DFT results

According to DFT-PBE, Ti2HfCN2 (space group P3m1) (+2% biaxial strain in the (0001) plane) has an electronic density of states near the Fermi level (within about 0.2 eV) of 0.368 states/eV per atom, a strain-induced change in total energy of 12.77 meV atom⁻¹ and a mean in-plane stress (negative in compression) of 9.734 GPa.

At the DFT-PBEsol level, NbMo (space group Cmmm, No. 65) ((100)-plane biaxial strain: +3%, cell clamped out of plane) shows an electronic density of states near the Fermi level (within about 0.2 eV) of 0.693 states/eV per atom, an average Fermi velocity of 6.943 10⁵ m/s, a strain-induced change in total energy of 44.47 meV atom⁻¹ and a mean in-plane stress (negative in compression) of 14.22 GPa.

According to DFT-PBEsol, MnFeCo2 (space group P4mm, No. 99) (uniaxial strain ε = -0.5% along [100]) (remark: doubtful) has an electronic density of states near the Fermi level (within about 0.2 eV) of 1.502 states/eV per atom, an average Fermi velocity of 2.611 10⁵ m/s, a spin polarisation in the vicinity of the Fermi level of -16.57 %, a max. atomic spin moment m_s of 1.483 μ_B, a strain-induced change in total energy of 0.122 meV atom⁻¹ and a uniaxial stress (+ tensile, − compressive) of -1.683 GPa.

According to DFT-PBEsol, In2GaPAs2 (space group Immm, No. 71) (under 2 GPa) has an electronic density of states near the Fermi level (within about 0.2 eV) of 0.513 states/eV per atom.

At the DFT-PBEsol level, Ca2ZrRuO6 (space group P4/mmm, No. 123) (in the unit cell of Sr2ZrRuO6) shows an electronic density of states near the Fermi level (within about 0.2 eV) of 0.488 states/eV per atom.

According to DFT (r2SCAN), WAl (space group R-3m, No. 166) has an electronic density of states near the Fermi level (within about 0.2 eV) of 0.506 states/eV per atom and an average Fermi velocity of 6.195 10⁵ m/s.

At the DFT (r2SCAN) level, CaOsO2Se (space group P4/mmm) (at 12 GPa) (remark: doubtful) shows an electronic density of states near the Fermi level (within about 0.2 eV) of 0.419 states/eV per atom.

According to DFT (r2SCAN), MoP (space group P-6m2, No. 187) (uniaxial strain ε = -3% along [11-20]) has an electronic density of states near the Fermi level (within about 0.2 eV) of 0.353 states/eV per atom, an average Fermi velocity of 6.656 10⁵ m/s, a strain-induced change in total energy of 13.10 meV atom⁻¹ and a uniaxial stress (+ tensile, − compressive) of -9.758 GPa.